DFT results

Q: What does DFT (PBE) give for ZrMoN₂ [P3̄m1, trigonal] (using the NbMoN₂ cell parameters)?
A: The electronic density of states near the Fermi level (within about 0.2 eV) is 0.288 states/eV per atom.

Q: What does DFT (r2SCAN) give for rutile titanium(IV) oxide ((001) in-plane biaxial strain of +0.5%) (remark: without LO-TO splitting)?
A: The ω_max(Γ) is 803 cm-1.
As measured, unstrained TiO2 (rutile, P42/mnm) has a highest zone-centre phonon of 826 cm⁻¹ (Raman-active B2g mode).

Task: estimate the revPBE+D3(BJ) result for anti-Ruddlesden-Popper Sr4P2O [I4/mmm] (+4.5% biaxial strain in the (001) plane, other dimensions held).
Answer: calculated band-gap energy 1.18 eV

Task: estimate the DFT (r2SCAN) result for Ge₂BiSc₃Te₈ [Pm, monoclinic].
Answer: mean distance between the scandium site and the 6 closest atoms 3.031 angstrom